Computed values

| Crystal | Symmetry | Case | Functional | Remark | d_min(Fe–first shell) [Å] | Maximum first-shell bond length around iron [Å] |
|---|---|---|---|---|---|---|
| NaSr2Fe2N3 | C2/c | - | DFT (r2SCAN) | - | 1.864 | 1.934 |
| NaAgBaFeV2O8 | P3m1 | -1% biaxial strain in the (0001) plane | hybrid DFT (HSE06) | doubtful: a missing or small moment may come from starting with too little spin, or none | 1.975 | 1.979 |
| Ba2SrFe3O9 | P-3m1 | under +1.5% shear between [11-20] and [1-100] | DFT (r2SCAN) | doubtful: the cells may differ in a second way, such as a distortion that only some of them made, so their differences needn't come from the stated change | 1.873 | 2.063 |
| FeS2I | C2/m | - | DFT (PBEsol) | - | 2.260 | 2.260 |
| Fe3Sn4 | C2/m | - | DFT (PBEsol) | - | 2.555 | 2.815 |
| Fe2Pt3Ni2 | Cm | - | DFT (PBEsol) | - | 2.453 | 2.751 |